Computed values

formula & symmetry & system & method & remark & result \\
\hline
MoCo2B4 & Immm & - & TASK & not checked against measurements & ballistic conductance per area (across the (111) plane) 0.571 ×10¹⁵ S/m²; ballistic conductance per area (mean over all planes) 0.513 ×10¹⁵ S/m² \\
orthorhombic LuAlSi (lutetium aluminum silicide) & Cmcm & - & DFT-HSE06 & not checked against measurements & ballistic conductance per area (across the (001) plane) 0.363 ×10¹⁵ S/m²; ballistic conductance per area (across the (100) plane) 0.527 ×10¹⁵ S/m²; ballistic conductance per area (across the (010) plane) 0.289 ×10¹⁵ S/m²; ballistic conductance per area (across the (110) plane) 0.500 ×10¹⁵ S/m²; ballistic conductance per area (across the (101) plane) 0.471 ×10¹⁵ S/m²; ballistic conductance per area (across the (011) plane) 0.358 ×10¹⁵ S/m² \\
orthorhombic Lu7Pd2Te2 (lutetium palladium telluride) & Imm2 & r²SCAN geometry, a < c < b setting & DFT-PBEsol & - & ballistic conductance per area (across the (111) plane) 0.407 ×10¹⁵ S/m² \\
orthorhombic CaCuSn intermetallic & Imm2 & r²SCAN geometry, a < c < b setting & r2SCAN + spin-orbit coupling & - & ballistic conductance per area (across the (111) plane) 0.346 ×10¹⁵ S/m² \\
rhombohedral Ni2AuSn4 intermetallic & R-3m & - & LAK & not checked against measurements & ballistic conductance per area (across the (0001) plane) 0.370 ×10¹⁵ S/m²; ballistic conductance per area (across the (10-10) plane) 0.623 ×10¹⁵ S/m²; ballistic conductance per area (across the (11-20) plane) 0.602 ×10¹⁵ S/m²; ballistic conductance per area (across the (10-11) plane) 0.621 ×10¹⁵ S/m²; ballistic conductance per area (mean over all planes) 0.529 ×10¹⁵ S/m² \\